First-principles data

[HISS] ScNi₅ (space group No. 216): lowest optical phonon at the zone centre (negative if imaginary) = 125.0 cm⁻¹
[PBEsol] Rb₂HgGeSe₄ (space group No. 121), -1.5% biaxial strain parallel to (100): lowest optical phonon at the zone centre (negative if imaginary) = 32.90 cm⁻¹, mean electronic relative permittivity = 6.261, long-wavelength refractive index (mean over directions) = 2.502
[PBEsol] La₂Pd₂PSbO₂ (space group No. 99): lowest optical phonon at the zone centre (negative if imaginary) = 52.02 cm⁻¹
[HSE06] VPt (space group No. 11): lowest optical phonon at the zone centre (negative if imaginary) = -44.33 cm⁻¹
[PBEsol] L12 Pd₃Sn (space group No. 221), (110)-plane biaxial strain: +3%, cell clamped out of plane: lowest optical phonon at the zone centre (negative if imaginary) = 89.66 cm⁻¹
[PET-MAD-S 1.6 (machine-learned potential)] In₅As₄Sb (space group No. 160), [11-20] axis strained uniaxially by +1.5%: lowest optical phonon at the zone centre (negative if imaginary) = 28.69 cm⁻¹
[HSE12s] Y₂C electride (space group No. 166), -0.8% biaxial strain parallel to (0001): lowest optical phonon at the zone centre (negative if imaginary) = 132.8 cm⁻¹
[HSE06] BiVO4 (space group I41/a), on the lattice of YVO4: lowest optical phonon at the zone centre (negative if imaginary) = 90.00 cm⁻¹
[HSE06] Ca₂Ni₃ (space group No. 164): lowest optical phonon at the zone centre (negative if imaginary) = 81.33 cm⁻¹
[PET-OMat-S (machine-learned potential)] NaKHgTe (space group No. 216): lowest optical phonon at the zone centre (negative if imaginary) = 41.87 cm⁻¹
[r2SCAN] NiCu₂ (space group No. 139), fixed NiAu₂ cell (remark: doubtful): lowest optical phonon at the zone centre (negative if imaginary) = 60.09 cm⁻¹
[PBEsol] Sr2Zn3CdO6 (space group C2): lowest optical phonon at the zone centre (negative if imaginary) = -36.80 cm⁻¹